Calculated properties

Cs3O(PF6) (space group P4/mbm) / r2SCAN+rVV10 / density 4.41 g/cm3 / formation energy with respect to competing phases 380 meV per atom / atomization energy per atom 3.84 eV per atom
V26Nb26TaYC54 (space group P-3m1) / GGA-PBEsol / cell volume per atom 10.0 Å3/atom